DFT results

CaPtCd (space group Pnma) / DFT (r2SCAN) / width of hyperbolic range 0.00 eV / mean interband ε2 from 800 to 2500 nm 29
Sr2Ag3Al (space group Cm, monoclinic) / DFT (r2SCAN) / width of hyperbolic range 0.00 eV / mean interband ε2 from 800 to 2500 nm 43
Mg6AgIn2 (space group C2/m, monoclinic) / DFT (r2SCAN) / width of hyperbolic range 0.00 eV / mean interband ε2 from 800 to 2500 nm 57
Pd4Zn3Al2 (space group C2/m, monoclinic) / DFT (r2SCAN) / width of hyperbolic range 0.00 eV / mean interband ε2 from 800 to 2500 nm 27
BaSr3Pt (space group I4mm, tetragonal) / r²SCAN+rVV10 / width of hyperbolic range 0.00 eV / mean interband ε2 from 800 to 2500 nm 31
Pt3Ag3Au (space group P63/m) / DFT (r2SCAN) / width of hyperbolic range 0.00 eV / mean interband ε2 from 800 to 2500 nm 52
MgAlGe (space group Pnma, orthorhombic) / DFT (r2SCAN) / width of hyperbolic range 0.00 eV / mean interband ε2 from 800 to 2500 nm 49
TiV5Mo6 (space group Immm) / DFT (r2SCAN) / width of hyperbolic range 0.00 eV / mean interband ε2 from 800 to 2500 nm 36
Ni3Al2 (space group P6_3/mmc, hexagonal) / DFT (r2SCAN) / width of hyperbolic range 0.00 eV / mean interband ε2 from 800 to 2500 nm 57
La5PtGe2 (space group Pbam) / DFT (r2SCAN) / width of hyperbolic range 0.00 eV / mean interband ε2 from 800 to 2500 nm 35
Zr2PdZn2 (space group P4/mbm, tetragonal) / DFT (r2SCAN) / width of hyperbolic range 0.00 eV / mean interband ε2 from 800 to 2500 nm 35
AuSn2Bi (space group Cmcm, orthorhombic) / r²SCAN+rVV10 / width of hyperbolic range 0.00 eV / mean interband ε2 from 800 to 2500 nm 57
Ca3Rh4Sn2 (space group C2/m, monoclinic) / DFT (r2SCAN) / width of hyperbolic range 0.00 eV / mean interband ε2 from 800 to 2500 nm 27
Y2Rh5AgB2 (space group P4/mbm) / DFT (r2SCAN) / width of hyperbolic range 0.00 eV / mean interband ε2 from 800 to 2500 nm 28
Sc2Cu (space group Cmcm, orthorhombic) / DFT (r2SCAN) / width of hyperbolic range 0.00 eV / mean interband ε2 from 800 to 2500 nm 32
Ti2VIr (space group P4_2/mmc, tetragonal) / DFT (r2SCAN) / width of hyperbolic range 0.00 eV / mean interband ε2 from 800 to 2500 nm 51
Sc6P3Se2S (space group C2/m, monoclinic) / DFT (r2SCAN) / width of hyperbolic range 0.00 eV / mean interband ε2 from 800 to 2500 nm 3.8
Ca3Mg4Ag4 (space group Immm, orthorhombic) / DFT (r2SCAN) / width of hyperbolic range 0.00 eV / mean interband ε2 from 800 to 2500 nm 49
LaPd2Au4 (space group I4/mmm) / DFT (r2SCAN) / width of hyperbolic range 0.00 eV / mean interband ε2 from 800 to 2500 nm 36
CrNiRhPt (space group Pmmm, orthorhombic) / DFT (r2SCAN) / width of hyperbolic range 0.00 eV / mean interband ε2 from 800 to 2500 nm 38
Zr2Cu3Zn4 (space group Fmmm) / DFT (r2SCAN) / width of hyperbolic range 0.00 eV / mean interband ε2 from 800 to 2500 nm 49
Ca6GaSn2 (space group P-62m) / DFT (r2SCAN) / width of hyperbolic range 0.73 eV / mean interband ε2 from 800 to 2500 nm 11
Ca3Zn9In2 (space group Immm, orthorhombic) / DFT (r2SCAN) / width of hyperbolic range 0.00 eV / mean interband ε2 from 800 to 2500 nm 49
ScPt2Zn (space group I4/mmm, tetragonal) / DFT (r2SCAN) / width of hyperbolic range 0.30 eV / mean interband ε2 from 800 to 2500 nm 22
Ca2Ge3 (space group Cmcm, orthorhombic) / DFT (r2SCAN) / width of hyperbolic range 0.00 eV / mean interband ε2 from 800 to 2500 nm 20
LaPt4Cu (space group P-6m2, hexagonal) / DFT (r2SCAN) / width of hyperbolic range 0.00 eV / mean interband ε2 from 800 to 2500 nm 42
Mn2Ni3Ge (space group R-3m, rhombohedral) / DFT (r2SCAN) / width of hyperbolic range 0.00 eV / mean interband ε2 from 800 to 2500 nm 44
Pt2AuZn (space group R-3m, rhombohedral) / DFT (r2SCAN) / width of hyperbolic range 0.00 eV / mean interband ε2 from 800 to 2500 nm 30
Nb14WIr (space group Cmmm, orthorhombic) / DFT (r2SCAN) / width of hyperbolic range 0.00 eV / mean interband ε2 from 800 to 2500 nm 42
La3Al2Ge4 (space group C2/m) / DFT (r2SCAN) / width of hyperbolic range 0.00 eV / mean interband ε2 from 800 to 2500 nm 43
Y2Pd3CuSn4 (space group P-4m2) / DFT (r2SCAN) / width of hyperbolic range 0.00 eV / mean interband ε2 from 800 to 2500 nm 26
MgPd2Sn2 (space group Pmmn) / DFT (r2SCAN) / width of hyperbolic range 0.00 eV / mean interband ε2 from 800 to 2500 nm 30